First-principles data

amorphous In-Ga-Zn-O (In:Ga:Zn = 2:2:1), O atom (neighbours Ga at 1.87 Å (which has 4 O), Zn at 2.03 Å (4 O), In at 2.26 Å (6 O), In at 2.61 Å (6 O)), pristine structure from quench run 8, 1 eV line broadening, absolute energy scale set by the measured peak of ZnO
functional: r2SCAN with a full core hole
remark: such values missed their lab check; a learned potential made the glass
onset of the O K-edge absorption (where the cross-section reaches 0.25 Mb): 531.96 eV
centroid of the O K-edge absorption (over 528 to 548 eV): 538.05 eV
peak energy of the O K-edge absorption (1st of 2 peaks): 533.7 eV
peak energy of the O K-edge absorption (2nd of 2 peaks): 538.0 eV

an extra O atom in amorphous Ru50Ti50, in one cell, at the most stable site, with nearby atoms Ti 1.92, Ti 1.98, Ti 2.06, Ti 2.09 Å away
functional: r2SCAN
remark: a learned potential made the glass
vibrational frequency of O in the fixed host (lowest of three modes): 309 cm⁻¹
vibrational frequency of O in the fixed host (middle of three modes): 401 cm⁻¹
vibrational frequency of O in the fixed host (highest of three modes): 527 cm⁻¹

amorphous In-Ga-Zn-O (In:Ga:Zn = 1:4:1), nearest metal to an H on metal at an O vacancy holding two H (charge 0)
functional: r2SCAN ΔSCF
remark: not checked against measurements; a learned potential made the glass; some sites include a lasting rearrangement of the glass
core-level Ga 2p binding-energy shift (relative to its element's mean in the defect-free film, mean over 11 sites where that is Ga): -0.14 eV
core-level Ga 2p binding-energy shift (relative to its element's mean in the defect-free film, lowest of 11 sites where that is Ga): -0.53 eV
core-level Ga 2p binding-energy shift (relative to its element's mean in the defect-free film, highest of 11 sites where that is Ga): 0.14 eV
scatter (1σ) of the core-level Ga 2p binding-energy shift (over 11 sites where that is Ga): 0.20 eV

gaseous Cr(CO)4(N2)⁺, quartet, cation of: tetracarbonyl(dinitrogen)chromium
functional: B2GP-PLYP-D3(BJ)//ωB97X-D3(BJ)
remark: a ground state's spin is unsure; spin-contaminated
electronic energy of the doublet relative to the quartet: -0.19 eV

a-LaAlO$_{3}$, one He atom, at one cell's bottleneck, in a ring of 2 Al, 2 La and 4 O atoms, centred 1.79 Å from the nearest atom of the undisturbed glass, closest contact He to O 2.08 Å
functional: r2SCAN+rVV10
remark: not checked against measurements; a learned potential made the glass
barrier to permeation (highest point of the easiest path through the glass, relative to the free gas): 1.00 eV
barrier to diffusion (highest point of the easiest path through the glass, relative to the lowest site): 0.89 eV
zero-point correction to the barrier to permeation: 0.07 eV

amorphous SiO$_{2}$ with an areal OH density of 4.1 groups/nm², reaction O-H* + O-Sb(NMe2)2* → (O)2Sb(NMe2)* + HNMe2 (later ligand exchange; following O-H* + Sb(NMe2)3 → O-Sb(NMe2)2* + HNMe2; the grafted Sb is bonded to one O of the surface), 1.45 nm² surface cell
functional: transition-state theory on r2SCAN+rVV10
remark: this method missed its lab check on barriers; may be largely strain; one patch of a glass that a learned potential made; the products lie above the transition state
log10 of the rate constant of crossing the barrier in s⁻¹ (100 °C): 10.0
log10 of the rate constant of crossing the barrier in s⁻¹ (200 °C): 10.5
log10 of the rate constant of crossing the barrier in s⁻¹ (300 °C): 10.8
log10 of the rate constant of crossing the barrier in s⁻¹ (400 °C): 11.0

Sr/Ta-codoped Hf$_{0.5}$Zr$_{0.5}$O$_{2}$ in the antipolar Pbca phase, 6.25 cation% Sr and 12.5 cation% Ta, zero external stress, random alloy modelled by one Hf$_{13}$Zr$_{13}$Ta$_{4}$Sr$_{2}$O$_{64}$ SQS
functional: HSE06 on r2SCAN+rVV10 geometries
remark: not checked against measurements
calculated band gap (counting any defect levels): 4.6 eV

zinc-blende gallium monoarsenide, W$_{i}$ center, charge +3, spin 3/2, about Td symmetry, nucleus: Ga with 4 As at 2.37 to 2.53 Å and 1 W at 2.69 Å, 2.69 Å from the atom with the most spin, mean of 4 alike
functional: DD-PBE0 on HSE06 geometries
remark: the isotropic part lacks core polarization
isotropic ⁶⁹Ga hyperfine coupling a: -33.0 MHz
axial ⁶⁹Ga hyperfine coupling b (A∥ = a + 2b): -0.28 MHz

pristine Ru(10$\bar{1}$0) surface, etch step HF(g) → F (on 1 Ru) + H (on 3 Ru) (HF breaking its H-F bond), 0.92 nm² surface cell
functional: r2SCAN+rVV10
remark: r2SCAN+rVV10's magnetism here may be an artefact
zero-point correction to the activation barrier (from the adsorbed state): -0.17 eV

diamond cubic Si in Fd-3m, As on Si's site next to S on Si's site, charge 0, spin 1/2, about Cs symmetry, nucleus: Si with 4 Si at 2.36 to 2.37 Å, 5.88 Å from the atom with the most spin, mean of 2 alike
functional: PBEsol on HSE06 geometries
remark: the cell is far too small for this state; the isotropic part lacks core polarization
isotropic ²⁹Si hyperfine coupling a: -19.2 MHz
axial ²⁹Si hyperfine coupling b (A∥ = a + 2b): -0.37 MHz

tungsten monocarbide (WC) in #187, WC structure, under uniaxial compressive stress along [2$\bar{1}$$\bar{1}$0]
functional: r2SCAN
remark: the structure may change to another form before the highest stress; past the first instability in r2SCAN
shortest W-C distance (among the unstrained crystal's neighbours, at the highest stress): 2.27 Å
longest W-C distance (among the unstrained crystal's neighbours, at the highest stress): 2.30 Å

beta-trisilicon tetranitride, (Al$_{Si}$ + Si$_{N}$) complex, charge +1, spin 1/2, on the N site with 3 Si at a mean 1.73 Å, about C1 symmetry, nucleus: N with 2 Si at 1.68 to 1.71 Å and 1 Al at 1.79 Å, 2.67 Å from the atom with the most spin
functional: HSE06
remark: this charge is never the stable one; the sign means little, as η is near 1
quadrupole coupling eQVzz/h of ¹⁴N: -1.05 MHz
field-gradient asymmetry η: 0.99